First-principles data

Compound; Space group; System; Method; Remark; Result
YCuO2(11-20) (P63/mmc)/GaN(111)A (F-43m) stack; -; -; r2SCAN+rVV10 with HSE06 band edges; -; "VBM of YCuO2 relative to GaN 0.513 eV; CBM of YCuO2 relative to GaN 1.44 eV"
In0.25Al0.5Ga0.25N/GaN interface grown on GaN(0001); -; -; HSE06+SOC; -; "CBM of GaN relative to In0.25Al0.5Ga0.25N 0.135 eV; calculated bandgap of GaN 3.22 eV"
bilayer TiNBr; -; -; r2SCAN+rVV10; -; "energy per unit area required to separate the layers 0.248 J m-2; in-plane interlayer spring constant per unit area (k∥) 18.0 GPa/nm; interlayer gap between outermost atomic planes 2.88 Å"
Bi2Se3(0001) (R-3m) with a NbB(111) (Cmcm) overlayer; -; -; r2SCAN+rVV10; this method failed a lab check: work of separation; work per unit area to separate the interface into two free surfaces 1.50 J m-2
Fm-3m YN(100) on P4/mmm K2PtCl4(001); -; -; r2SCAN+rVV10 with HSE06 band edges; -; "VBM of YN relative to K2PtCl4 2.00 eV; CBM of YN relative to K2PtCl4 -0.00317 eV"
AlSb0.875As0.125/AlSb0.25As0.75 interface grown on InP(001); -; -; HSE06+SOC; -; "CBM of AlSb0.25As0.75 relative to AlSb0.875As0.125 -0.213 eV; VBM of AlSb0.875As0.125 relative to AlSb0.25As0.75 0.536 eV; calculated bandgap of AlSb0.875As0.125 1.18 eV; calculated bandgap of AlSb0.25As0.75 1.50 eV"
Na0.5K0.5TaO3/Sr0.5Ba0.5TiO3 interface grown on Na0.5K0.5TaO3(001); -; -; a dielectric-dependent hybrid+SOC; this method failed a lab check: barrier for electrons; CBM of Sr0.5Ba0.5TiO3 relative to Na0.5K0.5TaO3 -0.193 eV
CdSe/ZnTe0.9375S0.0625 interface grown on GaSb(001); -; -; HSE06+SOC; -; "CBM of ZnTe0.9375S0.0625 relative to CdSe 1.25 eV; VBM of CdSe relative to ZnTe0.9375S0.0625 -0.770 eV; calculated bandgap of CdSe 1.39 eV; calculated bandgap of ZnTe0.9375S0.0625 1.86 eV"
a-Al0.5Ti0.5O1.07N0.46/GaN insulator-semiconductor interface; -; -; r2SCAN; a learned potential made the glass; "mass density of the insulator 3.31 g/cm^3; electronic contribution to the insulator's dielectric constant 4.62"
Cs2HfTe3O12; R-3m; (02-21) surface; r2SCAN; may be polar; specific surface energy 1.19 J m-2
a-HfSiO4 with a Mn metal gate; -; -; r2SCAN; "a learned potential made the glass; this method failed a lab check: effective work function on HfO₂"; effective work function of the metal on the dielectric 4.40 eV
NaYS2(10-14) (R-3m) with a Rh(100) (Fm-3m) overlayer, fit 3; -; -; r2SCAN+rVV10; -; "closest atomic contact across the interface 2.37 Å; interface dipole barrier 1.98 eV"